DFT results

We ran SOGGA on GdSc3In2N6 in P3m1 and found that its highest spin magnetic moment among all atomic sites is 6.768 μB.
We ran HSE03 on Rb2NaCe3S6 in C2/m and found that its highest spin magnetic moment among all atomic sites is 0.985 μB and its energy relative to the composition-weighted average of RbCeS2 and NaCeS2 in their R-3m forms is 25.35 meV atom⁻¹.
We ran HSEsol on Cs2SrMnI6 in Fm-3m and found that its highest spin magnetic moment among all atomic sites is 4.669 μB, its ν_VRH is 0.312, its longitudinal sound velocity vl (polycrystalline) is 2.600 km s⁻¹, its speed of sound (shear waves, polycrystal) is 1.358 km s⁻¹ and its Debye temperature derived from elastic moduli is 128.2 K.
We ran optB86b-vdW+U on orthorhombic CuGeO3 in Pmma (+1% biaxial strain in the (001) plane, other dimensions held) (remark: not the ground state) and found that its highest spin magnetic moment among all atomic sites is 0.762 μB.